Calculated properties

the reaction Ni(iPr-amd)2(g) + Al(CH3CH(CH2)CH3)3(g) → NiAl(s) + HiPr-amd(g) + 2 CH3C(CH2)CH3(g) + CH3CHCH2(g) + 2 CH3CCH(g) + CH3CN(g) + HCN(g) + 9/2 H2(g) (HiPr-amd: N,N'-diisopropylacetamidine, iPr-amd: N,N'-diisopropylacetamidinate) was studied in RPBE//rev-vdW-DF2 (remark: this method missed its lab check, putting depositions too far uphill), where its reaction energy (electronic) equals 5.81 eV, its reaction free energy ΔG(T = 200 °C, pi = 1 bar for each gas) equals -3.39 eV, its reaction free energy ΔG(T = 300 °C, pi = 1 bar for each gas) equals -5.00 eV and its reaction free energy ΔG(T = 400 °C, pi = 1 bar for each gas) equals -6.61 eV. Au diffusion along the Σ11 (113)[1-10] symmetric tilt grain boundary in fcc Cu was studied in DFT (PBEsol) (remark: the same calculation in r2SCAN missed its lab check), where its E_segr vs the solute in its ground-state site in bulk Cu (<0 = bound) equals -0.25 eV. The P–vacancy complex (PSi–VSi) in 4H-carborundum (on the hexagonal site of Si and the quasi-cubic site of Si, net spin 2 μB at charge -1 and 1 μB at charge -2) was studied in HSE06 hybrid DFT (remark: such values missed their lab check), where its emission FWHM at 0 K for hole capture in charge state -2 equals 0.38 eV. O-vacancy defect near the interface between HfO2 and GaAs(110) (3.2 Å into the amorphous HfO2 from interface 1, the upper (110) face of GaAs against HfO2, at a site bonded to 4 Hf) was studied in HSE06 hybrid DFT (remark: one site in one model), where its net spin moment, q = 0 equals 0.00 μB and its d_min(Hf–Hf) across the vacancy, q = 0 equals 3.33 Å. Mo(NH3)P(PF3)* → Mo(NH3)P* + PF3* on the Mo/N-terminated β-Mo2N(001) surface was studied in RPBE//rev-vdW-DF2 (remark: only an estimate, as no saddle converged; further bonds break past the saddle), where its activation energy from the adsorbed reactant equals 0.20 eV. Within G0W0@ωB97X-D3(BJ)//ωB97X-D3(BJ), gaseous Co(PF3)2 (name: bis(trifluorophosphine)cobalt) (remark: not checked against measurements) is found to have a BE of occupied level 19 (levels counted from the highest, degeneracies grouped) of 38.2 eV and a BE of occupied level 20 (levels counted from the highest, degeneracies grouped) of 39.7 eV. Within LAK on r2SCAN geometries, an In atom (bonded to 6 O; 3.40 Å from the defect) at an O vacancy (charge 0; the missing O was bonded to 2 In and 1 Ga; nearest metals Ga at 1.5 Å, In at 1.9 Å, In at 2.4 Å, In at 3.2 Å and Ga at 3.3 Å) in a-In-Ga-O (cation ratio In:Ga = 2:1) (remark: such values missed their lab check, which had only other elements; a learned potential made the glass; the sign means little, as η is near 1) is found to have a C_Q(¹¹⁵In) of -153 MHz. an ordinary Si-Si bond close to the interface of SiO2 with Si0.75Ge0.25(001) coherently strained to Si (1.6 Å into the Si0.75Ge0.25 from interface 1, total charge 0, reaction: Si-Si + H2S → Si-SH + H-Si) was studied in HISS (remark: one path at one site in one model; an end point may not be fully relaxed; the reactants have a lower arrangement; the products have a lower arrangement; not checked against measurements), where its reaction energy equals 1.10 eV.